Simulation summary

hybrid DFT (HSE06) run on Zr3W3N4(1 0 0) slab (space group C2, #5), 11.8 Å thick finished: electron work function = 3.3 eV
DFT-PBEsol run on Ti2Mo6Al(0 0 1) slab (space group C2/m, #12), 9.6 Å thick finished: electron work function = 3.7 eV
DFT (r2SCAN) run on RuNi4Al5(1 0 0) slab (space group C2/m, #12), 17.8 Å thick finished: electron work function = 4.4 eV
hybrid DFT (HSE06) run on IrRh2Pt (space group R-3m), (11-20) surface, 5.4 Å film finished: electron work function = 5.1 eV
rVV10 run on Hf2VS4Se2 (space group C2/m), sheet, 2 layers finished: electron work function = 5.9 eV
DFT-PBEsol run on Co2Ag2Cu (space group C2/m), (001) surface, 5.5 Å film finished: electron work function = 4.6 eV
hybrid DFT (HSE06) run on Sc5ZrAu4 (space group P4/mmm), (101) surface, 9.8 Å film finished: electron work function = 3.8 eV
DFT (r2SCAN) run on Ge5Te6 (space group C2/m), (110) surface, 5.8 Å film (remark: doubtful: the cells may differ in a second way, such as a distortion that only some of them made, so their differences needn't come from the stated change) finished: electron work function = 4.8 eV
r²SCAN+SOC run on MoIr3Al2(1 1 0) slab (space group P4/mmm, #123), 8.1 Å thick finished: electron work function = 4.9 eV
DFT (r2SCAN) run on MnPt2Zn8(0 1 0) slab (space group Immm, #71), 7.0 Å thick (remark: not the ground state) finished: electron work function = 4.4 eV
OFR2 run on TaTe2 (space group P-6m2, #187), two-dimensional crystal, 1 monolayer finished: electron work function = 4.9 eV
hybrid DFT (HSE06) run on NbPd2(1 0 0) slab (space group I4/mmm, #139), 5.0 Å thick finished: electron work function = 4.2 eV
r²SCAN+D3(BJ)-ATM run on orthorhombic SrCuO2(1 0 0) slab, 7.2 Å thick finished: electron work function = 2.2 eV
DFT-PBEsol run on Ag2TcBr6, silver-site magnesium in a sheet, substitution level 1/8 finished: electron work function = 5.6 eV
vdW-DF-cx run on beta-TiCu4(0 0 1) slab, 12.8 Å thick finished: electron work function = 4.6 eV
SG4 run on TiPt7 (space group I4/mmm), (100) surface, 7.8 Å film finished: electron work function = 5.2 eV
hybrid DFT (HSE06) run on BaRhAg2In4(11-20) slab (space group R-3m, #166), 4.6 Å thick finished: electron work function = 3.5 eV
DFT (LDA) run on NiCuAl(0 1 0) slab (space group Cmcm, #63), 11.7 Å thick finished: electron work function = 4.9 eV
DFT-PBEsol run on FePt4Ni4(1 1 0) slab (space group I4/mmm, #139), 11.1 Å thick finished: electron work function = 5.4 eV
DFT-PBEsol run on ScRhPtSn(1 0 0) slab (space group I-4m2, #119), 4.2 Å thick finished: electron work function = 3.7 eV
DFT (r2SCAN) run on ScAuSn(10-10) slab (space group P63mc, #186), 15.7 Å thick finished: electron work function = 4.6 eV
DFT (LDA) run on NiCu(0 0 1) slab (space group C2/m, #12), 11.5 Å thick finished: electron work function = 4.6 eV
HISS run on HfCoAl2, (001)-cut slab, thickness: approx. 13 Å, indexing: ordered cell, substitution: Sn for outermost Al finished: electron work function = 4.8 eV
rMS-RPBEl run on YBiO2I2, iodine-site tellurium (next to 1 Bi, 4 I, 4 O and 4 Y) in a sheet, substitution level 1/8 (remark: doubtful) finished: electron work function = 6.1 eV
DFT (LDA) run on B5PAs3Sb(11-20) slab (space group R3m, #160), 5.1 Å thick finished: electron work function = 5.6 eV
DFT-PBEsol run on Sn, (110)-cut slab, around 8 Å in thickness finished: electron work function = 4.1 eV
rMS-RPBEl run on Hf5Ru4Zn(1 0 1) slab (space group P4/mmm, #123), 12.6 Å thick finished: electron work function = 3.6 eV
hybrid DFT (HSE06) run on Ta2BSe2, S substituting for Se in a sheet, 1 in 14 (remark: doubtful) finished: electron work function = 5.3 eV
DFT-PBEsol run on Ta3W2Mo2 (space group P-1), (001) surface, 11.9 Å film finished: electron work function = 4.4 eV
hybrid DFT (HSE06) run on Cu2SnP2 (space group P-3m1), (11-20) surface, 3.8 Å film finished: electron work function = 4.4 eV
DFT (r2SCAN) run on Rb2MnI6(1 1 1) slab (space group Fm-3m, #225), 12.8 Å thick (remark: doubtful) finished: electron work function = 5.7 eV
r²SCAN+rVV10 run on V2CAs2 (space group R-3m, #166), two-dimensional crystal, 2L finished: electron work function = 5.2 eV